slab model of the orthorhombic Pca21 HfO2 (011) surface (free-standing, 8 cation layers), polar axis c, with 3 H2O taken up on each face per 37 Å² cell | r2SCAN+rVV10 (remark: not checked against measurements) | average cation–H2O bond length for 1-fold coordinated H2O on the negative polar surface: 2.31 Å | mean atoms-in-molecules (AIM) charge of H2O linked to 1 cation on the negatively poled face: 0.02 e